Ti2CuH2 (No. 139) by r2SCAN => volume 10.0 A^3/atom
Sc4Rh2PdAg (No. 166) by r2SCAN => ⟨ε2^inter⟩ (800–2500 nm) 28
SrEuH2Cl2 (P4mm) by HSE06 => theoretical smallest direct gap 2.71 eV
Ra3PI2 (No. 12) by r²SCAN+rVV10 => volume 43.7 A^3/atom
Cu6MnTaS8 (P-4m2) by r2SCAN => theoretical electronic band gap 0.73 eV
Y2ZnC (No. 194) by r2SCAN => CIELAB lightness L* 74, a* coordinate in CIELAB color space -6, color parameter b* 1, C*ab 6
Cs3RbAu2Sb2 (No. 6) by r²SCAN+rVV10 => average Bader volume of Cs 40.2 Å³, average Bader volume of Rb 31.5 Å³, average Bader volume of Au 35.3 Å³, average Bader volume of Sb 47.9 Å³
LaRuRh2B (No. 123) by r2SCAN => mean atoms-in-molecules (AIM) charge on La 1.44 e, mean atoms-in-molecules (AIM) charge on Ru -0.31 e, mean atoms-in-molecules (AIM) charge on Rh -0.45 e, mean atoms-in-molecules (AIM) charge on B -0.23 e
YNi2Al (Pmmn) by r2SCAN => plasma energy ħω_p 4.49 eV, root-mean-square Fermi velocity 4.54 ×10⁵ m/s, ρ·λ 12.1 ×10⁻¹⁶ Ω m², smallest principal plasma frequency 3.01 eV, ħω_p (max) 5.36 eV, resistivity scaling figure of merit ρλ for the best axis 9.30 ×10⁻¹⁶ Ω m²
Na2Li2PbO4 (No. 12) by r2SCAN => volume 12.6 A^3/atom
CoRuP (No. 129) by r2SCAN => volume-normalized absorption cross section of a small nanosphere in water (400–700 nm) 11 μm²/μm³, volume-normalized absorption cross section of a small nanosphere in water (700–1350 nm) 2.5 μm²/μm³
C15H11ClO2 (No. 4) by r²SCAN+rVV10 => 2p orbital population per C atom (occupied states) 2.8, carbon 2p band centre (filled states only, valence band top at zero) -4.56 eV, 1s orbital population per H atom (occupied states) 0.7, hydrogen 1s band centre (filled states only, valence band top at zero) -5.34 eV, 2p orbital population per O atom (occupied states) 4.4, oxygen 2p band centre (filled states only, valence band top at zero) -4.08 eV
YbZnF4 (No. 14) by r2SCAN => Yb 5d contribution to N(EF) in states per eV per Yb atom 0.013, Yb 4f contribution to N(EF) in states per eV per Yb atom 5.47, Zn 3d contribution to N(EF) in states per eV per Zn atom 0.001, F 2p contribution to N(EF) in states per eV per F atom 0.015
cubic Laves phase LuAl2 (Fd-3m) by r2SCAN => electric field gradient (EFG) Vzz at lutetium nuclei 0.00 ×10²¹ V/m², electric field gradient (EFG) Vzz at aluminum nuclei 0.85 ×10²¹ V/m², ηQ(Al) 0.00, unsigned quadrupole coupling constant (QCC) of Al 3.01 MHz, highest-frequency Al NQR line 0.902 MHz
LaMnNi4H7 (No. 216) by r2SCAN => volume 8.5 A^3/atom
CuMoTeO6 (No. 18) by r²SCAN+rVV10 => pressure coefficient of the band gap dE_g/dP -8.3 meV/GPa, theoretical hydrostatic deformation potential of the gap (dE_g/dlnV) 0.50 eV, theoretical direct band gap deformation potential ∂Eg,dir/∂ln V -0.04 eV, d ln M/d ln V 0.02, bulk modulus of elasticity 60.1 GPa